rev-vdW-DF2 predicts that Ru(CO)2* → Ru(CO)* + CO* on Ru(10-11) (remark: this method puts whole depositions too far uphill) has a surface reaction energy ΔE, each adsorbate in its own cell of -0.04 eV.